Calculations on N on O's site next to Ta on Zr's site in monoclinic ZrO2 in P21/c (charge +1, spin 1/2, on the O site with 3 Zr at a mean 2.09 Å, about C1 symmetry, nucleus: O with 3 Zr at 2.06 to 2.15 Å, 2.82 Å from the atom with the most spin) with r2SCAN on HSE06 geometries (remark: this charge is never the stable one) yield a nuclear quadrupole coupling constant of ¹⁷O of 0.63 MHz and a spin-up minus spin-down electron count in the atom's Voronoi cell of 0.026 electrons.
With r2SCAN on r2SCAN+rVV10 geometries, we obtain for a surface Ge atom (bonded to 3 Ge, and to Cl of the adsorbate; 0.6 Å below the adsorbate-free surface's top heavy atom; one of 3 alike) beside reacted GeCl4 (split into Cl2Ge (on Ge) and 2 × Cl (on Ge)) on p(2×2) asymmetric-dimer reconstruction of clean Ge(100) (surface concentration Γ = 0.78 nm⁻²) (remark: other products may be lower) a Q_Bader of Ge (ground state) of 0.27 e, a Bader charge on core-ionised Ge, counting the hole's positive charge of 0.00 e and an initial-state ΔBE(Ge 3d5/2) range across like atoms (max − min) of 0.08 eV.